First-principles data

Formula, Space group, Case, Theory, Remark, Result
Ca2Pd3Al4Ge, P-4m2, "Y incorporated on the Ca sublattice, 1 in 8", DFT-LDA, -, density of electronic states g(E) within roughly 0.4 eV on either side of the Fermi level 0.466 states/eV per atom
Ti3Cu4In, P4/mmm, -, DFT (PBEsol), -, density of electronic states g(E) within roughly 0.4 eV on either side of the Fermi level 0.875 states/eV per atom; electron spin polarization in an energy window around EF 5.96 %; max. atomic spin moment ms 0.687 Bohr magnetons
IrMoO5, Amm2, "Ta substituting for Mo, 1 in 4", r2SCAN+rVV10+SOC, "doubtful: the average over energy may be far from the value at the Fermi level itself, and can even change the other way", density of electronic states g(E) within roughly 0.4 eV on either side of the Fermi level 0.264 states/eV per atom
Zr2RuPd, P4/mmm, "Co substituting for Ru, 1 in 8", PBEsol+DMFT, -, largest screened d-shell local moment in the paramagnetic phase 0.944 Bohr magnetons; maximum instantaneous local moment of a d shell 1.626 Bohr magnetons
FeCoAs, P-62m, "Ru incorporated on the Fe sublattice, 1 in 9", AM05, doubtful: it includes the strain energy of another functional's geometry, substitution energy E_sub 0.18 eV
LiRuO3, Pnma, -, hybrid DFT (HSE06), doubtful: it includes the strain energy of another functional's geometry, formation energy -1.11 eV per atom
ZrSe2Br2, C2/m, "Nb substituting for Zr, 1 in 10", HSE06+D3, -, computed largest eigenvalue gap in the neighborhood of the Fermi level 1.745 eV; computed energy of the lowest unoccupied state relative to the highest occupied state 1.745 eV; total spin moment per cell 1 Bohr magnetons; max. atomic spin moment ms 0.692 Bohr magnetons
TiMnAl2, P4/mmm, -, PBEsol+DMFT, -, largest screened d-shell local moment in the paramagnetic phase 2.673 Bohr magnetons; maximum instantaneous local moment of a d shell 3.036 Bohr magnetons
PdCuZnAl, P4mm, "Ga incorporated on the Zn sublattice, 1 in 8", DFT (PBEsol), -, density of electronic states g(E) within roughly 0.4 eV on either side of the Fermi level 0.277 states/eV per atom
ordered Hf0.25Zr0.5Ti0.25O2, C2/m, -, DD-r2SCANH, -, computed largest eigenvalue gap in the neighborhood of the Fermi level 4.725 eV; computed energy of the lowest unoccupied state relative to the highest occupied state 4.725 eV
MgCe2Cu2, P4/mbm, "Ag incorporated on the Mg sublattice, 1 in 6", DFT (PBEsol), -, density of electronic states g(E) within roughly 0.4 eV on either side of the Fermi level 3.535 states/eV per atom; electron spin polarization in an energy window around EF 24.22 %; max. atomic spin moment ms 0.307 Bohr magnetons
CaZrFe4Si4, P4/mmm, "neutral Zr vacancy defect, 40-atom cell, from the pure elements", DFT (r2SCAN), doubtful: it relaxed to a cell whose proportions differ from the given one's by over 8%, formation energy 4.36 eV
RbClF, I4/mmm, "(110) slab, 8.4 Å film", DFT-LDA, -, E_vac − E_CBM 3.19 eV
Cu3AsS4, P-43m, "neutral Cu vacancy defect, 32-atom cell, from the pure elements", hybrid DFT (HSE06), doubtful: it includes the strain energy of another functional's geometry, formation energy 0.86 eV
TaSn3S6Se2, -, "neutral S vacancy defect (site 3 of 6) in a sheet, 36-atom cell", HSEsol, -, density of electronic states g(E) within roughly 0.4 eV on either side of the Fermi level 0.134 states/eV per atom
MnPbTeO6, P312, "neutral O vacancy defect, 27-atom cell", r2SCAN+rVV10, not the ground state, total spin moment per cell 9 Bohr magnetons; max. atomic spin moment ms 2.666 Bohr magnetons